DFT results

formula	symmetry	method	remark	formation energy [eV atom⁻¹]
Sc4Zr2Al2SiC	I4/mmm	LDA	doubtful: it includes the strain energy of another functional's geometry	-0.35